We ran r²SCAN on an O atom (of a hydroxyl; neighbours In at 2.19 Å (which has 6 O), In at 2.20 Å (6 O), Zn at 2.27 Å (4 O); H at 0.981 Å; 0.98 Å from the defect) at interstitial H (charge +1; as a hydroxyl; nearest metals In at 2.6 Å, In at 2.6 Å, Zn at 2.8 Å, Ga at 3.0 Å and Ga at 3.0 Å) in low-density amorphous structure of InGaZnO4 at 5.53 grams per cubic centimetre (remark: such values missed their lab check; a learned potential made the glass) and found that its ¹⁷O C_Q is -5.54 MHz and its electric field gradient asymmetry parameter is 0.49.